According to r2SCAN+rVV10, Sr5As2OSe in Cmc2_1, orthorhombic (at a temperature of 300 K) has a cubic forces at classical thermal displacements percent of harmonic of 18, a four phonon percent of heat carrying phonons scattering of 8 and a tunnelling percent of conductivity of 17.